Computed values

Formula; Method; Remark; Result
single adatom of Co on Cu(111) with one quarter of its top-layer sites taken by Bi; r²SCAN+rVV10; "not checked against measurements; the added element's arrangement is assumed"; "hopping diffusion barrier in the easiest direction 0.486 eV; barrier for exchange with a surface atom 0.776 eV"
single iridium adatom on platinum (111) subjected to 3% in-plane biaxial compression; r²SCAN+rVV10; not checked against measurements; hopping diffusion barrier in the easiest direction 0.178 eV